Formula  Case  Functional  Remark  Result
amorphous gallium-zinc oxide (5:1 Ga:Zn)  O atom (bonded to 2 Ga and 1 Zn; 2.52 Å from the defect) at an O vacancy with one H 2.4 Å away (charge -1; as H on metal; the missing O was bonded to 3 Ga; the metals nearest to the vacant site are Ga at 1.5 Å, Ga at 1.7 Å, Ga at 2.1 Å, Ga at 3.1 Å and Zn at 3.4 Å)  LAK on r2SCAN geometries  such values missed their lab check; a learned potential made the glass; metals trap two of the electrons  ¹⁷O NMR quadrupolar coupling parameter C_Q 5.00 MHz
amorphous In-Ga-Zn oxide (In:Ga:Zn = 3:1:1)  O atom (bonded to 3 In and 1 Zn; 3.61 Å from the defect) at an O vacancy holding one H (charge +1; as H on metal; the missing O was bonded to 2 In, 1 Ga and 1 Zn; nearest metals Ga at 1.8 Å, Zn at 2.3 Å, In at 2.6 Å, In at 2.9 Å and In at 3.1 Å)  r2SCAN  such values missed their lab check; a learned potential made the glass  ¹⁷O NMR quadrupolar coupling parameter C_Q 2.27 MHz; quadrupole asymmetry parameter η 0.69
amorphous 1:3:6 indium-gallium-zinc oxide  O atom (bonded to 1 Ga and 2 Zn; 2.63 Å from the defect) at interstitial H (charge +1; as a hydroxyl; nearest metals Ga at 2.2 Å, Zn at 2.3 Å, Zn at 2.3 Å, Zn at 2.7 Å and Zn at 2.8 Å)  HSE06 on r2SCAN geometries  such values missed their lab check; a learned potential made the glass; includes a lasting rearrangement of the glass  ¹⁷O NMR quadrupolar coupling parameter C_Q 3.70 MHz
amorphous gallium-zinc oxide (1:2 Ga:Zn)  O atom (bonded to 1 Ga and 2 Zn; 2.97 Å from the defect) at an O vacancy holding one H (charge +1; as H on metal; the missing O was bonded to 1 Ga and 2 Zn; nearest metals Ga at 1.7 Å, Zn at 1.9 Å, Zn at 3.3 Å, Zn at 3.3 Å and Ga at 3.3 Å)  LAK on r2SCAN geometries  such values missed their lab check; a learned potential made the glass  ¹⁷O NMR quadrupolar coupling parameter C_Q -5.00 MHz
amorphous indium-zinc oxide (1:5 In:Zn)  O atom (bonded to 1 In and 3 Zn; 3.03 Å from the defect) at interstitial H (charge -1; as H on metal; nearest metals Zn at 1.7 Å, Zn at 1.7 Å, Zn at 2.6 Å, In at 2.6 Å and In at 3.3 Å)  r2SCAN  such values missed their lab check; a learned potential made the glass; usually not the lowest form at this charge  ¹⁷O NMR quadrupolar coupling parameter C_Q 1.69 MHz; quadrupole asymmetry parameter η 0.58
amorphous indium-gallium oxide (1:5 In:Ga)  O atom (bonded to 2 In and 1 Ga; 3.97 Å from the defect) at an O vacancy holding one H (charge -1; as H on metal; the missing O was bonded to 1 In and 2 Ga; nearest metals In at 1.9 Å, Ga at 2.0 Å, Ga at 2.8 Å, Ga at 3.5 Å and Ga at 3.6 Å)  r2SCAN  such values missed their lab check; a learned potential made the glass; it may ionize in a larger cell; metals trap two of the electrons, and in HSE06 such forms are almost never as stable as charge +1  ¹⁷O NMR quadrupolar coupling parameter C_Q 5.64 MHz; quadrupole asymmetry parameter η 0.25
amorphous 2:3:1 indium-gallium-zinc oxide  O atom (bonded to 1 In, 1 Ga and 1 Zn at 1.86 to 2.10 Å), defect-free, melt-quenched sample 8  LAK on r2SCAN geometries  such values missed their lab check; a learned potential made the glass  ¹⁷O NMR quadrupolar coupling parameter C_Q 4.38 MHz
amorphous InGaZnO4 cooled from the melt at 3 K/ps  O atom (bonded to 1 In, 2 Ga and 1 Zn; 3.07 Å from the defect) at interstitial H (charge +1; as a hydroxyl; nearest metals Ga at 2.5 Å, In at 2.7 Å, Ga at 2.9 Å, In at 3.1 Å and Zn at 3.1 Å)  r2SCAN  such values missed their lab check; a learned potential made the glass  ¹⁷O NMR quadrupolar coupling parameter C_Q -2.74 MHz; quadrupole asymmetry parameter η 0.68
amorphous In-Ga oxide (In:Ga = 1:2)  O atom (bonded to 1 In and 2 Ga; 2.90 Å from the defect) at interstitial H (charge +1; as a hydroxyl; nearest metals Ga at 2.3 Å, In at 2.6 Å, In at 2.6 Å, Ga at 2.7 Å and Ga at 2.7 Å)  LAK on r2SCAN geometries  such values missed their lab check; a learned potential made the glass  ¹⁷O NMR quadrupolar coupling parameter C_Q 5.10 MHz
amorphous 3:2:1 indium-gallium-zinc oxide  O atom (bonded to 3 In and 1 Ga; 2.91 Å from the defect) at an O vacancy (charge +2; the missing O was bonded to 3 In and 1 Ga; nearest metals In at 2.3 Å, In at 2.4 Å, Ga at 2.4 Å, In at 2.5 Å and Ga at 3.7 Å)  HSE06 on r2SCAN geometries  such values missed their lab check; a learned potential made the glass; the sign means little, as η is near 1  ¹⁷O NMR quadrupolar coupling parameter C_Q 1.25 MHz
amorphous indium-zinc oxide (1:2 In:Zn)  O atom (bonded to 4 Zn at 1.95 to 2.06 Å), defect-free, melt-quenched sample 4  r2SCAN with semicore states  such values missed their lab check; a learned potential made the glass  ¹⁷O NMR quadrupolar coupling parameter C_Q 2.09 MHz
amorphous In-Zn oxide (In:Zn = 1:1)  O atom (bonded to 1 In and 3 Zn at 1.92 to 2.08 Å), defect-free, quenched sample 5  r2SCAN with semicore states  such values missed their lab check; a learned potential made the glass  ¹⁷O NMR quadrupolar coupling parameter C_Q 3.35 MHz